Computed values

| Compound | Space group | Method | Stiffness matrix element C44 [GPa] | Poisson's ratio (Voigt–Reuss–Hill average) | Empirical Vickers hardness estimate [GPa] | Longitudinal sound speed in the polycrystalline material [km s⁻¹] | Polycrystalline shear wave velocity [km s⁻¹] | Debye characteristic temperature from elastic data [K] |
|---|---|---|---|---|---|---|---|---|
| Ga3Al3P2Sb4 | P3m1 | DFT-PBEsol | 25.78 | 0.273 | 4.725 | 4.731 | 2.644 | 296.0 |